crystal & space group & functional & remark & result \\
\hline
Ta3B4 & Immm, #71 & DFT-LDA & doubtful: it includes the strain energy of another functional's geometry & formation energy -0.82 eV/atom \\
Tl2MnSiTe4 & I-42m & SevenNet-l3i5 (machine-learned potential) & - & elastic Debye temperature 117.8 K \\